First-principles data

trirutile nickel tantalate, (001) facet, 9.0 Å film
functional: PET-OMat-S (machine-learned potential)
surface energy: 2.01 J/m²

Cu3SbS4 [Pmn21], Ru substituting for Sb, 1 in 4
functional: r²SCAN+SOC
remark: doubtful: it includes the strain energy of another functional's geometry
substitution energy: -0.09 eV

Cd1 K2 O4 Pb1 [P2/m], neutral V_Pb, 32-atom cell
functional: DD-RSH-CAM
remark: doubtful
calculated largest energy gap near the Fermi level: 1.664 eV

Au1 Ba2 Cl1 O2 [R-3m], neutral V_O, 42-atom cell
functional: r2SCAN meta-GGA
maximum host-atom displacement Δr_max: 0.445 Å

Br6 Ca1 Cs1 In1 [P312], (11-20) facet, 14.4 Å film
functional: DFT (PBEsol)
electron affinity χ: 4.30 eV

CuAgIrBr6 [R3]
functional: DFT-LDA
D(E) averaged from about 0.4 eV below to about 0.4 eV above EF: 0.836 states/eV per atom
near-EF spin polarization: -9.58 %
largest atomic spin magnetic moment: 0.205 Bohr magnetons

Hf1 S3 Se1 Zr1 [C2/m], atomically thin sheet, 2 layers
functional: HSE06+D3
energy of cleavage: 0.25 J/m²

D019 Fe3Ge [P63/mmc], Pb substituting for Ge, 1 in 6
functional: HSE03
remark: doubtful: the cells may differ in a second way, such as a distortion that only some of them made, so their differences needn't come from the stated change
D(E) averaged from about 0.4 eV below to about 0.4 eV above EF: 0.386 states/eV per atom
near-EF spin polarization: -36.38 %
net magnetic moment of the simulation cell (spin only): 52.5 Bohr magnetons
largest atomic spin magnetic moment: 3.100 Bohr magnetons

Se1 Te3 Zr2 [P-3m1], atomically thin sheet, 1 layer
functional: r²SCAN+D3(BJ)
WF: 5.00 eV

Ni5 Sc1 [P6/mmm]
functional: SCAN
D(E) averaged from about 0.4 eV below to about 0.4 eV above EF: 0.857 states/eV per atom
near-EF spin polarization: -45.58 %
largest atomic spin magnetic moment: 0.487 Bohr magnetons

Ba2YS3, (10-10) film, about 14 Å thick (on the ordered crystal's own axes), with Pb for the outermost Ba
functional: DFT (PBEsol)
mean NN distance: 2.833 Å
vertical distance between the top and bottom atoms: 12.71 Å
nearest-neighbour separation between a substitutional atom and the host film: 2.755 Å

Ni3 Pd1 [C2/m]
functional: PET-OMat-S (machine-learned potential)
incompressibility: 189 GPa

Y2ScN3 [P-3m1]
functional: DFT (PBEsol)
elastic constant C44: 136.4 GPa
Poisson's ratio (Hill): 0.205
vL (polycrystal): 8.061 km/s
transverse elastic wave velocity in the polycrystal: 4.911 km/s
ΘD (elastic): 682.6 K

Al1 Fe1 Mg1 O4 [Imma]
functional: DFT (PBEsol)
remark: not the ground state
ΘD (elastic): 714.7 K
experiment: Al1 Fe1 Mg1 O4 (spinel, Fd-3m): Debye temperature = 500 K

Ir1 O4 Ta1 [C2/m], (100) facet, 5.9 Å film
functional: r2SCAN meta-GGA
surface energy: 1.02 J/m²

Au1 Co2 Zr2 [P4/mbm], (101) facet, 10.3 Å film
functional: r2SCAN meta-GGA
surface energy: 1.92 J/m²

N4 Sc5 [R-3m], neutral V_Sc (site 3 of 3), 36-atom cell
functional: HISS
D(E) averaged from about 0.4 eV below to about 0.4 eV above EF: 0.141 states/eV per atom

RuNi4 [Immm]
functional: DFT (PBEsol)
E_form: 0.07 eV atom⁻¹

Ag1 In1 Zn1 [P3m1]
functional: v2-sregTM
D(E) averaged from about 0.4 eV below to about 0.4 eV above EF: 0.322 states/eV per atom

Ca1 F4 H2 [Fddd], (010) facet, 10.1 Å film
functional: DFT-LDA
electron affinity χ: 1.95 eV

chalcopyrite zinc tin antimonide, Si_Zn, 1 in 8
functional: r²SCAN0
largest atomic spin magnetic moment: 0.012 Bohr magnetons

Hf1 P2 Sr1 [R3m], (11-20) facet, 5.7 Å film
functional: DFT-LDA
remark: doubtful: it includes the strain energy of another functional's geometry
surface energy: 1.37 J/m²

Li2 Na2 P2 Sr1 [R-3m]
functional: DFT (PBEsol)
remark: doubtful
harmonic mean of the directional hole effective masses: 0.406 m_e

Cl5 Cs2 Nb1 Se1 [I4mm], (100) facet, 14.6 Å film
functional: HSE12
VBM depth below vacuum: 7.17 eV